Simulation summary

1. K₂WBr₂Cl₄ [I4/m]: r²SCAN+U+rVV10 conduction-band effective mass 2.20 m₀
2. Sc4Ru2CuIn [R-3m]: r2SCAN real part ε1 of the complex permittivity for 633 nm light 4.7, ε2 at 633 nm 13
3. AgCuPtO₄ [C2/m]: r2SCAN compression modulus 144 GPa
4. Sc₅IrPt₄ [P4/mmm]: r2SCAN N(EF) 0.49 per eV per atom